DFT results

formula & symmetry & functional & remark & volume [A^3/atom] \\
\hline
ZnPd$_{2}$Ti & #139 & PBEsol & doubtful: it relaxed to a cell whose proportions differ from the given one's by over 8% & 14.3 \\